| Formula | Symmetry | Functional | Mean distance from the Bi site to its 7 nearest neighbours [Å] |
|---|---|---|---|
| LaBiLu2O6 | Pm | PBE | 2.480 |